* Cu (111), bare, reaction HfCp(NMe2)3 → Hf(C5H5)(NMe2)2* + NMe2* (HfCp(NMe2)3 = (cyclopentadienyl)tris(dimethylamido)hafnium) at a full inhibitor layer of butyltrihydroxysilane (bound by Si(nBu)(OH)3 → SiC4H11O3* + ½ H2; 5.4 per nm²), cell footprint 1.48 nm², gas pressure set to 10 Pa: transition-state theory on optB88-vdW//r²SCAN+rVV10 (remark: not checked against measurements; a surface atom is drawn up, over an unknown barrier; from a constrained structure, not a true saddle; its electronic state is in doubt; the reference layer relaxed to a lower form; with estimated vibrations) Arrhenius Ea of the reaction from the adsorbed state at 250 °C 3.29 eV, log10 of the rate constant from the adsorbed state in s⁻¹ at 250 °C -21.9, log10 of the probability of reaction per gas-surface collision at 250 °C -34.9
* W (110), bare, reaction MoCl5 → MoCl4* + Cl* at a full inhibitor layer of octylphosphonic acid (bound by OctPO3H2 → PC8H18O3* + ½ H2; 5.4 per nm²), cell footprint 1.48 nm², gas pressure set to 10 Pa: transition-state theory on rev-vdW-DF2//r²SCAN+rVV10 (remark: not checked against measurements; an inhibitor lifts off the surface, over an unknown barrier; each molecule is taken to wait as the bound ion; from a constrained structure, not a true saddle; includes a rearrangement of the surface; the adsorbed precursor is ionized, so this holds only at about one per cell; the inhibitors move aside, over an unknown barrier; the top may be a constrained point on the way into the layer; with estimated vibrations) Arrhenius Ea of the reaction from the adsorbed state at 400 °C 1.99 eV, log10 of the rate constant from the adsorbed state in s⁻¹ at 400 °C -3.6
* a-TiO2 (4.1 OH/nm²) bearing O-MoOCl3* from O-H* + MoOCl4 → O-MoOCl3* + HCl, reaction MoOCl3* + H2 → MoHOCl2* + HCl, cell footprint 1.46 nm², gas pressure set to 10 Pa: transition-state theory on r²SCAN+rVV10 (remark: not checked against measurements; an unconfirmed saddle; one patch of a glass that a learned potential made; with estimated vibrations) Arrhenius Ea of the reaction from the adsorbed state at 250 °C 0.72 eV, log10 of the prefactor of the reaction from the adsorbed state in s⁻¹ at 250 °C 11.4, log10 of the rate constant from the adsorbed state in s⁻¹ at 250 °C 4.5, decadic logarithm of the reverse reaction rate constant, k in s⁻¹, at 250 °C 12.5, log10 of the probability of reaction per gas-surface collision at 250 °C -9.6
* amorphous Al2O3 with 7.2 OH per nm², reaction O-H* + InMe3 → O-InMe2* + CH4 (InMe3 = trimethylindium) at a full inhibitor layer of aniline (bound by aniline + OH* → C6H6N* + H2O; 4.5 per nm²), 1.11 nm² cell, gas at 10 Pa: transition-state theory on ωB97M-V//r²SCAN+rVV10 (remark: not checked against measurements; one patch of a glass that a learned potential made; the slab has a lower form; with estimated vibrations) Arrhenius Ea of the reaction from the adsorbed state at 250 °C 1.30 eV, log10 of the rate constant from the adsorbed state in s⁻¹ at 250 °C -3.5, decadic logarithm of the reverse reaction rate constant, k in s⁻¹, at 250 °C 1.7, log10 of the probability of reaction per gas-surface collision at 250 °C -15.6
* Ru (0001), bare, reaction Ru(EtCp)2 → C14H17Ru* + H* (by C-H scission; Ru(EtCp)2 = bis(ethylcyclopentadienyl)ruthenium) at a full inhibitor layer of benzenethiol (bound by PhSH → C6H5S* + ½ H2; 1.9 per nm²), cell footprint 1.57 nm², gas pressure set to 10 Pa: transition-state theory on rev-vdW-DF2//r²SCAN+rVV10 (remark: not checked against measurements; the inhibitors move aside, over an unknown barrier; with estimated vibrations) Arrhenius Ea of the reaction from the adsorbed state at 250 °C 0.87 eV, log10 of the rate constant from the adsorbed state in s⁻¹ at 250 °C 4.4, decadic logarithm of the reverse reaction rate constant, k in s⁻¹, at 250 °C 11.6, log10 of the probability of reaction per gas-surface collision at 250 °C -8.3
* Cl- and NH-capped β-Si3N4(0001) (6.0 and 6.0 sites/nm², respectively), reaction N-H* + RuCp2 → N-Ru(C5H5)* + CpH (RuCp2 = bis(cyclopentadienyl)ruthenium), cell footprint 1.50 nm², gas pressure set to 10 Pa: transition-state theory on r²SCAN+rVV10 (remark: this method missed its lab check on sticking probabilities; a higher saddle may lie on the way) Arrhenius Ea of the reaction from the adsorbed state at 250 °C 4.73 eV, log10 of the prefactor of the reaction from the adsorbed state in s⁻¹ at 250 °C 12.7, log10 of the rate constant from the adsorbed state in s⁻¹ at 250 °C -32.9, log10 of the probability of reaction per gas-surface collision at 250 °C -45.9
* NH2/H-terminated Si(100)-(2×1) (one of each per dimer, all NH2 on the same side of the dimer row), reaction Si-H* + Ru(EtCp)2 → Si-Ru(EtCp)* + EtCpH (Ru(EtCp)2 = bis(ethylcyclopentadienyl)ruthenium) at a full inhibitor layer of butanethiol (bound by BuSH + NH2* → C4H9S* + NH3; 3.4 per nm²), less one molecule per cell,, cell footprint 1.18 nm², gas pressure set to 10 Pa: transition-state theory on HSE06-D3(BJ)//r²SCAN+rVV10 (remark: not checked against measurements; a spectator ligand has slipped on or left its metal; an unconfirmed saddle; crowded by its periodic images; with estimated vibrations) Arrhenius Ea of the reaction from the adsorbed state at 250 °C 2.58 eV, log10 of the rate constant from the adsorbed state in s⁻¹ at 250 °C -13.8
* a-HfO2 slab with 6.7 surface OH per nm², reaction O-H* + InCp → O-In* + CpH (InCp = (cyclopentadienyl)indium) at a full inhibitor layer of (dimethylamino)trimethylsilane (bound by SiMe3(NMe2) + H* → SiC3H9* + C2H7N; 2.5 per nm²), cell footprint 1.19 nm², gas pressure set to 10 Pa: transition-state theory on HSE06-D3(BJ)//r²SCAN+rVV10 (remark: not checked against measurements; one patch of a glass that a learned potential made; with estimated vibrations) Arrhenius Ea of the reaction from the adsorbed state at 250 °C 1.03 eV, log10 of the rate constant from the adsorbed state in s⁻¹ at 250 °C 2.6, decadic logarithm of the reverse reaction rate constant, k in s⁻¹, at 250 °C 4.5, −kB d ln k_des/d(1/T) of the gaseous product at 250 °C 0.46 eV, base-10 logarithm of the product desorption rate constant in s⁻¹ at 250 °C 11.5, log10 of the probability of reaction per gas-surface collision at 250 °C -7.3